## β-Ga2Se3 (Cc, no. 9)
GGA-PBE results
remark: doubtful: it includes the strain energy of another functional's geometry
enthalpy of formation: -0.57 eV atom⁻¹
observed: Ga2Se3 (phase not stated): formation enthalpy -406 kJ/mol

## SrPd2As2 (P4/nmm)
PET-OMAD-S (machine-learned potential) results
enthalpy of formation: -0.79 eV atom⁻¹

## S2Ta (R-3m, no. 166), 2D slab, thickness 1 layer
SevenNet-l3i5 (machine-learned potential) results
remark: doubtful: it includes the strain energy of another functional's geometry
enthalpy of formation: -1.03 eV atom⁻¹

## Ga8TeSe3S4, sheet
MS2 results
remark: doubtful: it includes the strain energy of another functional's geometry
enthalpy of formation: -0.58 eV atom⁻¹

## Sr2Pb2ZrSnTi2O12 (I4mm)
MACE-MPA-0 (machine-learned potential) results
enthalpy of formation: -2.67 eV atom⁻¹

## TiAsCl (P3m1), sheet, 1 layer
PBE+D3(BJ) results
enthalpy of formation: -0.83 eV atom⁻¹

## ordered Si1.5Ge0.5C (C222_1, no. 20)
PET-OMat-S (machine-learned potential) results
enthalpy of formation: 0.16 eV atom⁻¹

## W6Mo (C2/m)
PET-MAD-S 1.6 (machine-learned potential) results
enthalpy of formation: 0.00 eV atom⁻¹

## BiGa2Sb (R3m, no. 160)
GGA-PBE results
enthalpy of formation: -0.07 eV atom⁻¹

## Nb2O5 (Cm, no. 8)
LAK results
remark: doubtful: it includes the strain energy of another functional's geometry
enthalpy of formation: -2.96 eV atom⁻¹
observed: Nb2O5 (phase not stated): formation enthalpy -1900 kJ/mol, or -2.813 eV/atom (298 K)

## C2N4Nb3Ta3 (C2, no. 5)
PET-OMat-S (machine-learned potential) results
enthalpy of formation: -0.84 eV atom⁻¹

## ScGa2Al3N6 (Cm)
GGA-PBE results
remark: doubtful: it includes the strain energy of another functional's geometry
enthalpy of formation: -0.99 eV atom⁻¹

## ScGe (Cmcm)
PET-OMAD-S (machine-learned potential) results
enthalpy of formation: -0.91 eV atom⁻¹

## Al2AsInP2 (P3m1, no. 156)
GGA-PBEsol results
enthalpy of formation: -0.38 eV atom⁻¹

## Al2GaIn2Sb5 (Cm, no. 8)
PBE+D4 results
enthalpy of formation: -0.08 eV atom⁻¹

## Be2Zn6S6TeSe (Pm)
GGA-PBE results
remark: doubtful: it includes the strain energy of another functional's geometry
enthalpy of formation: -0.71 eV atom⁻¹

## Al8InN12ScY2 (Cm, no. 8)
TPSS results
remark: doubtful: it includes the strain energy of another functional's geometry
enthalpy of formation: -1.37 eV atom⁻¹

## Cu3InO2 (R-3m, no. 166)
GGA-PBEsol results
enthalpy of formation: -0.38 eV atom⁻¹

## O6Sr2TiZr (Fm-3m, no. 225)
SevenNet-l3i5+D3(BJ) (machine-learned potential) results
enthalpy of formation: -3.25 eV atom⁻¹

## ordered Sn0.25Si0.75 (Pmn2_1, no. 31)
rVV10 results
remark: doubtful: it includes the strain energy of another functional's geometry
enthalpy of formation: 0.13 eV atom⁻¹

## ilmenite-type LiAsO3 (R-3)
MACE-MPA-0 (machine-learned potential) results
enthalpy of formation: -1.72 eV atom⁻¹

## Cl3I3PbTi (P3, no. 143), 2D slab, thickness 1 layer
PET-OMat-S+D3(BJ) (machine-learned potential) results
enthalpy of formation: -1.27 eV atom⁻¹

## rutile MgF2 (P42/mnm)
GGA-PBE results
remark: doubtful: it includes the strain energy of another functional's geometry
enthalpy of formation: -3.52 eV atom⁻¹
observed: formation enthalpy -1124 kJ/mol (rutile)

## C54 Si2Ti (Fddd, no. 70)
GGA-PBE results
remark: doubtful: it includes the strain energy of another functional's geometry
enthalpy of formation: -0.55 eV atom⁻¹
observed: formation enthalpy -42.9 kcal/mol (orthorhombic)

## AgMg2GaS4 (Pmn21)
GGA-PBEsol results
enthalpy of formation: -0.97 eV atom⁻¹

## ordered Sc0.75Al0.25N (C2/m, no. 12)
r²SCAN results
remark: doubtful: it includes the strain energy of another functional's geometry
enthalpy of formation: -1.93 eV atom⁻¹

## AuInSe2 (R3m)
PET-OMAD-S (machine-learned potential) results
enthalpy of formation: -0.22 eV atom⁻¹

## alpha-PbO (P4/nmm), sheet, 1 layer
rev-vdW-DF2 results
enthalpy of formation: -1.18 eV atom⁻¹

## GeBiSbTe4 (R3m)
GGA-PBE results
remark: doubtful: it includes the strain energy of another functional's geometry
enthalpy of formation: -0.15 eV atom⁻¹

## Hf2N5Ti2Zr (Imm2, no. 44)
PET-OMat-S (machine-learned potential) results
enthalpy of formation: -1.78 eV atom⁻¹

## cubic NZr
GGA-PBE results
remark: doubtful: it includes the strain energy of another functional's geometry
enthalpy of formation: -1.73 eV atom⁻¹
observed: formation enthalpy -368.4 kJ/mol (298 K)

## Rb2ClI (P4/mmm)
GGA-PBEsol results
enthalpy of formation: -1.77 eV atom⁻¹